| formula | space group | method | result |
|---|---|---|---|
| ScMgTi | P4/nmm | r2SCAN + SOC | magnetocrystalline anisotropy K 0.011 MJ/m³; E_MCA 0.0042 meV per magnetic atom |
| Cr3NiSb4 | P-3m1 | r2SCAN + SOC | magnetocrystalline anisotropy K 0.45 MJ/m³; E_MCA 0.11 meV per magnetic atom; anisotropy field 3.6 T; hardness parameter κ 2.38; upper bound on (BH)_max 20 kJ/m³ |